DFT results

Al(CH3)F* → Al(CH3)* + F* on Rh(100) | rev-vdW-DF2 | Al-F distance in the transition state (breaking bond): 2.47 Å | magnitude of the transition state's imaginary frequency (rigid slab): 193 cm-1 | net Bader charge on the adsorbate in the transition state: 0.63 e | zero-point correction to the forward barrier: 0.03 eV